Simulation summary

Q: What does ωB97X-D3(BJ) give for the transition state of the gas-phase protolysis Rh(C2H4)2(acac) + HCl → Rh(C2H4)2Cl + Hacac (singlet path; Hacac: acetylacetone (enol), acac: acetylacetonate)?
A: The r(Rh–O) for the bond being broken is 2.08 Å, the Mayer bond order (MBO) of the Rh–O bond being broken is 0.51, the r(H–Cl) for the bond being broken is 1.53 Å, the Mayer bond order (MBO) of the H–Cl bond being broken is 0.56, the Rh-Cl distance (forming bond) is 2.77 Å and the Mayer bond order (MBO) of the Rh–Cl bond being formed is 0.34.

Q: What does ωB97X-D3(BJ) give for the transition state of the gas-phase silylation Rh(C2H4)2(acac) + Si2H6 → Rh(C2H4)2(SiH3) + SiH3OC(CH3)(CHC(CH3)(O)) (singlet path, step 1 of 2; acac: acetylacetonate)?
A: The r_Rh–O (bond cleaved in the reaction) is 2.04 Å, the Rh-O MBO (bond broken on reaction) is 0.70, the length of the silicon–silicon bond that breaks during the reaction is 2.41 Å, the Mayer bond index of the scissile Si–Si bond is 0.82, the Rh-Si bond distance (bond that forms during the reaction) is 2.70 Å and the Rh-Si MBO (bond formed on reaction) is 0.32.

Task: estimate the ωB97X-D3(BJ) result for the gas-phase protolysis Rh(cod)Cp + HCOOH → Rh(HCOO)(cod) + CpH (cod: 1,5-cyclooctadiene).
Answer: d(Rh–O) of the new bond in the first product 2.14 Å, Mayer bond order of the new Rh-O bond in the first product 0.78, q_Rh (Hirshfeld, product 1) 0.37 e, H–C internuclear separation for the new bond in the second-listed product 1.11 Å and Mayer bond order of the new H-C bond in the second product 0.92

Q: What does ωB97X-D3(BJ) give for the gas-phase protolysis Rh(acac)3 + CH3OH → Rh(CH3O)(acac)2 + Hacac (Hacac: acetylacetone (enol), acac: acetylacetonate)?
A: The first reactant's reacting Rh–O bond length is 2.00 Å, the Mayer bond order in reactant 1 of the Rh–O bond involved in the reaction is 1.11, the Hirshfeld charge q_Rh in reactant 1 is 0.56 e, the length of the hydrogen–oxygen bond that reacts in the second reactant is 0.96 Å and the H–O Mayer bond order in the second reactant (reacting bond) is 0.98.